DFT results

With HSE06 on r²SCAN geometries, we obtain for an O atom (bonded to 4 Zn at 1.95 to 2.03 Å) in low-density amorphous InGaZnO4 (4.75 g/cm³) (no defects, quench #2) (remark: such values missed their lab check; a learned potential made the glass) a ¹⁷O NMR quadrupolar coupling parameter C_Q of 3.22 MHz.
Calculations on an O atom (bonded to 3 Ga; to 4 Ga without the defect; 3.66 Å from the defect) at an O vacancy (charge +2; the missing O was bonded to 2 Ga; nearest metals Ga at 2.4 Å, Ga at 2.7 Å, Ga at 3.0 Å, Ga at 3.3 Å and Ga at 3.5 Å) in Ga2O3 with an amorphous structure with HSE06 on r²SCAN geometries (remark: such values missed their lab check; a learned potential made the glass) yield a ¹⁷O NMR quadrupolar coupling parameter C_Q of 5.32 MHz.
With LDA on r²SCAN geometries, we obtain for the (111) ISF in cubic aluminium arsenide (F-43m, No. 216) (2% biaxial tensile strain in the plane) (remark: not checked against measurements) a fault energy per unit area of 30.1 mJ/m².
With DFT-r2SCAN, we obtain for an O atom (bonded to 3 In at 2.02 to 2.08 Å) in amorphous 5:1:3 indium-gallium-zinc oxide (no defects, quench #1) (remark: such values missed their lab check; a learned potential made the glass) a ¹⁷O NMR quadrupolar coupling parameter C_Q of 4.93 MHz and a ηQ of 0.26.
With r²SCAN+rVV10, we obtain for the reaction O-H* + HfCl4 → O-HfCl3* + HCl at a full inhibitor layer of butyl(dimethylamino)dimethylsilane (bound by SiMe2(nBu)(NMe2) + H* → SiC6H15* + C2H7N; 2.1 per nm²), less one molecule per cell, on amorphous SiO2 with 4.1 OH per nm² (1.45 nm² cell) (remark: one patch of a glass that a learned potential made; the slab has a lower form) a Bader atomic charge of the O atom taking part in the reaction, at the transition state of -1.47 e, a Bader atomic charge of the H atom taking part in the reaction, at the transition state of 0.48 e, a Bader atomic charge of the Hf atom taking part in the reaction, at the transition state of 2.48 e and a Bader atomic charge of the Cl atom taking part in the reaction, at the transition state of -0.52 e.
With rev-vdW-DF2//r²SCAN+rVV10, we obtain for bis(ethylcyclopentadienyl)ruthenium adsorbed on a full inhibitor layer of bis(dimethylamino)dimethylsilane (bound by SiMe2(NMe2)2 + H* → SiC4H12N* + C2H7N; 2.3 per nm²), less one molecule per cell, on hydroxylated m-ZrO2(-111) with 4.5 bridging OH/nm² (1.33 nm² supercell) (remark: not checked against measurements) a molecular adsorption energy (negative if bound) of -1.00 eV.
With ωB97X-D3(BJ), we obtain for SiCl(CH3)3 + Zn(C2H5)2 → Si(CH2CH3)(CH3)3 + Zn(C2H5)Cl (gas-phase ligand exchange) a reaction entropy change ΔS at 298 K and a pressure of 1 bar of -1.3 J/(mol K) and a zero-point vibrational energy contribution to the heat of reaction of 2.7 kJ mol⁻¹.
With r²SCAN + spin-orbit coupling + Boltzmann transport with a constant mean free path, we obtain for tetragonal RhSn2 (I4/mcm, No. 140) (geometry optimized at the r²SCAN level) (remark: not checked against measurements) a transverse orbital magnetoresistance Δρ/ρ at Bλ = 100 T nm (averaged over three axes) of 2.0 %, a transverse orbital magnetoresistance Δρ/ρ at Bλ = 1000 T nm (averaged over three axes) of 51 %, an orbital Δρ∥/ρ0 averaged over three axes at Bℓ = 100 T·nm of 1.1 % and an orbital Δρ∥/ρ0 averaged over three axes at Bℓ = 1000 T·nm of 18 %.
With RPBE//r²SCAN+rVV10, we obtain for the etch step (*Si)2(*SiH)GeF + HF(g) + H2O(g) → (*Si)(*SiH)GeF2 + *SiH + H2O(g) (HF breaking the Ge-Si back bond, with H2O as the proton's relay; Ge in place of the reacting Si atom) on (2×1) Si(100) with H on every dimer atom, one each (1.18 nm² surface cell) (remark: r2SCAN+rVV10 missed its lab check on barriers) an E(TS) − E(adsorbed state) of 2.05 eV, a transition-state energy relative to the separated reactants of 1.67 eV and a reverse activation barrier relative to the adsorbed products of 1.27 eV.
With rev-vdW-DF2, we obtain for a layer of atomically adsorbed phosphorus on the (110) face of tetragonal MoSi2 terminated by molybdenum and silicon (surface cell area 1.25 nm²) (remark: at best metastable in rev-vdW-DF2) a work function at a coverage of 16.8 per nm² of 4.48 eV and an average Bader charge per adsorbate at a coverage of 16.8 nm⁻² of -0.26 e.
With r²SCAN+rVV10//rev-vdW-DF2, we obtain for CH(ads) on CoSi2(111) with Si termination (remark: the same calculation in rev-vdW-DF2 missed its lab check) a formation energy ΔEf with respect to gaseous CH4 and H2 of 1.90 eV.
Calculations on gaseous Nb(vinyl)Cl4 (name: tetrachloro(vinyl)niobium) with ωB97M-V//ωB97X-D3(BJ) yield a weight of Nb-centered 4d orbitals in the relaxed anion's excess-electron orbital of 71 %, a weight of Cl-centered 3p orbitals in the relaxed anion's excess-electron orbital of 19 %, a share of the attached electron's orbital in the relaxed anion not accounted for by the isolated atoms' occupied shells of 5 % and a r_rms (added-electron orbital, anion at its optimized geometry) of 1.7 angstrom.
With LAK on r²SCAN geometries, we obtain for an In atom (bonded to 6 O; to 5 O without the defect; 3.53 Å from the defect) at an O vacancy (charge +2; the missing O was bonded to 2 In and 2 Zn; nearest metals In at 2.2 Å, Zn at 2.3 Å, Zn at 2.4 Å, In at 2.6 Å and Zn at 3.4 Å) in amorphous ternary oxide containing indium and zinc in a mole ratio of 1 to 2 (remark: such values missed their lab check, which had only other elements; a learned potential made the glass; includes a lasting rearrangement of the glass) a ¹¹⁵In quadrupolar coupling constant C_Q of 228 MHz.
Calculations on the second intermediate species in hydrolytic Si–N bond scission aided by H3PO4 in Si(NH2)2F-N(SiH3)2 (a molecular model of silicon nitride) in aqueous medium (3 further explicit waters, etchant at 1 mol/L, associative path; at this point: adduct) with B3LYP-D4/C-PCM yield a distance between the central Si and the leaving N of 1.744 angstrom, a new-bond length d(Si–O) of 1.690 angstrom and an angle between the newly bound group and the leaving group at the reaction center of 120 °.
Calculations on the initial uptake of dicarbonyl(cyclopentadienyl)(ethyl)ruthenium with no inhibitor on bare (001)-oriented C54 TiSi2 compared to amorphous SiO2 having 4.1 OH sites per square nanometer (partial pressure of the precursor: 10 Pa) with transition-state theory on optB88-vdW//r²SCAN+rVV10 (no better than guessing on published processes) (remark: r2SCAN+rVV10 missed its lab check on sticking probabilities; first steps on ideal surfaces, not a film's selectivity; one patch of a glass that a learned potential made; the slab has a lower form; this approach missed its lab check on selectivity; uptake on SiO2 is rough; uptake on TiSi2(001) may be too high) yield a log10 of the uptake rate on TiSi2(001) over that on SiO2 at 150 °C of 3.1, a log10 of the uptake rate on TiSi2(001) over that on SiO2 at 250 °C of 3.5 and a log10 of the uptake rate on TiSi2(001) over that on SiO2 at 350 °C of 3.8.
Calculations on the reaction Hf* + 4 F* + 4 CH4(g) → Hf(CH3)4(g) + 4 HF(g) at the added Hf atom (originally bonded to 6 F) on HfF4(100) carrying one additional HfF4 formula unit (1.52 nm² surface cell) with ωB97M-V//r²SCAN+rVV10 (remark: r2SCAN+rVV10 missed its lab check on which materials etch) yield a ΔE_rxn per atom removed (overall reaction) of 11.74 eV.
Calculations on the removal of one surface atom as H2O(g) on α-Al2O3(0001) (initially bare) at a coverage of 5.1 HBr/nm² (1.37 nm² surface cell) with rev-vdW-DF2//r²SCAN+rVV10 (remark: not checked against measurements; an upper bound) yield a ΔE_removal at the most favorable site found, with any ligands drawn from the surface of 2.38 eV.
With rev-vdW-DF2, we obtain for a 5-layer stack of WS2 in AbA CaC AcA CaC AcA stacking (stacking notation starts at the bottom, capitals mark anions) (remark: not checked against measurements) a computed E_gap of 1.1 eV.
Calculations on the gas-phase dissociative electron attachment e⁻ + SiHFBr2 → SiHBr2⁻ + F with r²SCAN-D4//ωB97X-D3(BJ) (remark: not checked against measurements) yield a thermodynamic threshold (T = 0 K) of 3.98 eV.
Calculations on antipolar orthorhombic (Pbca) ZrO2 with Ca on 3.12% of the cation sites and compensating vacancies on 1.56% of the O sites (stress-free, one quasi-random Zr31CaO63 cell) with DFT-r2SCAN (remark: not checked against measurements) yield a computed E_gap (counting any defect levels) of 4.1 eV.
Calculations on CHCHCCH(ads) → C2H2(ads) + CHC(ads) on Mo(110) with non-spin-polarized r²SCAN+rVV10//rev-vdW-DF2 in VASP (remark: the same calculation in rev-vdW-DF2 missed its lab check; these minima needn't be the lowest) yield a forward reaction barrier relative to the local minimum directly before the TS of 0.308 eV and a reverse activation energy relative to the adjacent product-side local minimum of 0.282 eV.
Calculations on Ca on Pb's site in PbZrO3 (Pbam) (on the 4h site with 8 O neighbours at a mean 2.73 Å) with DFT-HSE06 yield a nearest-neighbour Ca–O distance, charge state +2 of 2.42 angstrom, a Δr(Ca) from the lattice site, q = +2 of 0.19 angstrom, a nearest-neighbour Ca–O distance, charge state 0 of 2.42 angstrom, a Δr(Ca) from the lattice site, q = 0 of 0.11 angstrom, a nearest-neighbour Ca–O distance, charge state -2 of 2.30 angstrom and a Δr(Ca) from the lattice site, q = -2 of 0.10 angstrom.
With rev-vdW-DF2, we obtain for an ordered monolayer of the phosphonic acid C10H6F17O3P (R-PO(OH)2 → RPO3H* + H*, R = 1H,1H,2H,2H-perfluorodecyl, H* on a surface anion) on (001) face of bare monoclinic HfO2 (packing density 2.53 molecules/nm², 2 per supercell) (remark: this kind of calculation missed its lab check; protons moved, so the layer isn't quite the equation's product; includes a rearrangement of the surface) a coating thickness t (highest atom of the surface before coating to highest atom of the monolayer, H ignored) of 11.1 angstrom.
Calculations on an O atom (bonded to 4 Ga; 2.81 Å from the defect) at an O vacancy holding two H (charge 0; as two H on metals; the missing O was bonded to 3 Ga; nearest metals Ga at 1.8 Å, Ga at 2.0 Å, Ga at 2.4 Å, Ga at 2.8 Å and Zn at 3.2 Å) in amorphous 1:4:1 indium-gallium-zinc oxide with HSE06 on r²SCAN geometries (remark: such values missed their lab check; a learned potential made the glass) yield a ¹⁷O NMR quadrupolar coupling parameter C_Q of 2.61 MHz.